With DFT-r2SCAN, we obtain for the (010) face of FePd3Cu (Cmcm) (8.9 Å film) an electron work function of 4.77 eV. With DFT-HSE06, we obtain for the (010) face of Mg8Au3Sn2 (Cmmm) (6.8 Å film) an electron work function of 4.45 eV. With DFT-PBEsol, we obtain for the (101) face of Ti4NiGe3 (I4/mcm) (11.0 Å film) an electron work function of 4.12 eV. Calculations on the (111) surface of Sc6Al2O (Fm-3m) (15.2 Å film) with DFT-r2SCAN yield an electron work function of 3.88 eV. With r²SCAN+rVV10, we obtain for the (110) surface of Zr2Ti2CrN5 (I4/mmm) (4.4 Å film) an electron work function of 2.44 eV. With DFT-PBEsol, we obtain for the (11-20) face of Ca3La2 (R-3m) (3.7 Å film) an electron work function of 2.96 eV. With DFT-r2SCAN, we obtain for the (001) face of Sc2ZrN3 (Immm) (9.5 Å film) an electron work function of 2.21 eV. With DFT-r2SCAN, we obtain for a (001) film of NiAu2 (about 13 Å thick, with Pd for the outermost Au) (remark: doubtful) an electron work function of 4.58 eV. Calculations on the (001) face of Pt2Cu (Cmcm) (5.8 Å film) with DFT-r2SCAN yield an electron work function of 5.42 eV. With sX-LDA, we obtain for the (10-10) surface of Rb2NaP (P63/mmc) (4.6 Å film) an electron work function of 1.81 eV. With DFT-r2SCAN, we obtain for the (001) surface of Fe6Pt5Ni (Immm) (5.6 Å film) an electron work function of 4.96 eV. With r²SCAN+SOC, we obtain for the (10-10) surface of AuCu2InSn4 (P-3m1) (11.3 Å film) an electron work function of 4.22 eV. With DFT-HSE06, we obtain for the (001) face of Sc3As2Se (Immm) (11.5 Å film) an electron work function of 3.78 eV. Calculations on the (010) face of K2Cd3SnP4 (Cm) (6.4 Å film) with DFT-PBEsol yield an electron work function of 4.15 eV. With DFT-r2SCAN, we obtain for the (100) face of GdCu2Ge2 (I4/mmm) (6.0 Å film) an electron work function of 4.33 eV. With DFT-PBEsol, we obtain for the (0001) face of Co3PtNi3 (P63/m) (6.1 Å film) an electron work function of 5.24 eV.